First-principles data

When an In atom (with a share of the trapped electrons; neighbours O at 2.15, 2.25, 2.31 and 2.47 Å; nearest metal In at 3.02 Å; 2.59 Å from the defect) at interstitial H (charge -1; as a hydroxyl; nearest metals Zn at 2.3 Å, In at 2.5 Å, In at 2.6 Å, In at 2.7 Å and In at 2.9 Å) in melt-quenched amorphous InGaZnO4 (quench rate 270 K/ps) is calculated with r2SCAN (remark: a learned potential made the glass; metals trap two of the electrons, and in HSE06 such forms are almost never as stable as charge +1), the change in s-orbital occupation in the atomic sphere relative to the same atom in the defect-free structure is 0.19.